Simulation summary

| crystal | system | theory | remark | areal density of Ta-O bonds from electrode to oxide [per nm²] | mean length of Ta-O bonds from electrode to oxide [Å] |
|---|---|---|---|---|---|
| a stack of amorphous SiO2 between TaN(001) electrodes with 4.0 more O per nm² | interface 1 | r2SCAN | one small model of the interface | 8.8 | 2.00 |